Simulation summary

r2SCAN meta-GGA predicts that Ba2CaGa (Cmmm) has a crystal density of 3.57 g cm⁻³, an atomisation energy per atom of 2.47 eV atom⁻¹ and a D(EF) of 0.666 per eV per atom. r2SCAN meta-GGA gives Tl4BSe3Br (No. 160) a crystal density of 6.75 g cm⁻³, a formation energy with respect to competing phases of 37 meV per atom and an atomisation energy per atom of 3.10 eV atom⁻¹. r2SCAN+rVV10 predicts that Hg2AuSbF6 (No. 146) has a crystal density of 9.09 g cm⁻³, a formation energy with respect to competing phases of 39 meV per atom, an atomisation energy per atom of 3.14 eV atom⁻¹ and a D(EF) of 0.07 per eV per atom. optB86b-vdW gives CuPtTe3 (No. 160) a crystal density of 8.50 g cm⁻³, a formation energy with respect to competing phases of 32 meV per atom and a D(EF) of 0.38 per eV per atom. r2SCAN meta-GGA gives B2 ZrRu (No. 221) a crystal density of 9.22 g cm⁻³, a formation energy with respect to competing phases of -218 meV per atom, an atomisation energy per atom of 6.71 eV atom⁻¹ and a D(EF) of 0.23 per eV per atom. r2SCAN meta-GGA predicts that Ra2Pd2Ag (No. 71) has a crystal density of 9.00 g cm⁻³, an atomisation energy per atom of 3.20 eV atom⁻¹ and a D(EF) of 0.357 per eV per atom. r2SCAN meta-GGA predicts that K2CoTlH6 (No. 225) has a crystal density of 4.42 g cm⁻³, a formation energy with respect to competing phases of 50 meV per atom and an atomisation energy per atom of 2.42 eV atom⁻¹. r2SCAN+rVV10 gives ThBiAs (No. 129) a crystal density of 10.26 g cm⁻³, a formation energy with respect to competing phases of 36 meV per atom, an atomisation energy per atom of 5.04 eV atom⁻¹ and a D(EF) of 0.24 per eV per atom. r2SCAN+rVV10 predicts that Cs3Tl5 (No. 160) has a crystal density of 7.37 g cm⁻³, a formation energy with respect to competing phases of 88 meV per atom, an atomisation energy per atom of 1.88 eV atom⁻¹ and a D(EF) of 0.48 per eV per atom. DFT (PBEsol) gives CaBeGa (No. 187) a crystal density of 3.51 g cm⁻³ and a D(EF) of 0.45 per eV per atom. Experimentally, ThTl3 (Pm-3m) has a density of 13.11 g/cm³ (L12, 298 K, X-ray powder diffraction). r2SCAN meta-GGA gives ThTl3 (No. 221) a crystal density of 12.65 g cm⁻³, a formation energy with respect to competing phases of -59 meV per atom, an atomisation energy per atom of 3.28 eV atom⁻¹ and a D(EF) of 0.65 per eV per atom. r2SCAN meta-GGA gives BaSrGeO4 (No. 62) a crystal density of 5.46 g cm⁻³, a formation energy with respect to competing phases of 6 meV per atom and an atomisation energy per atom of 5.46 eV atom⁻¹.